Simulation summary

Si substituting for Ta at the (11-21) twin boundary in WC-type TaN, one solute atom per 0.66 nm² by RPBE (remark: not checked against measurements) → segregation energy from a substitutional site in bulk TaN (negative if bound) (most stable site) -2.57 eV